| formula | symmetry | case | functional | remark | carbon-13 contact hyperfine coupling [MHz] | dipolar ¹³C hyperfine coupling constant T (A∥ = a_iso + 2T) [MHz] | net spin within the atom's Voronoi cell [electrons] | l = 0 projected spin population in the atom's PAW sphere [electrons] | site-projected net spin of p character (PAW sphere) [electrons] |
|---|---|---|---|---|---|---|---|---|---|
| cubic C | Fd-3m | substitutional Cl dopant, charge 0, spin 3/2, about C2v symmetry, nucleus: C with 4 C at 1.52 to 1.55 Å, 2.3 Å from the atom with the most spin, mean of 2 alike | HSE06 | the ground state is unsure | 9.13 | 0.78 | 0.022 | 0.004 | 0.008 |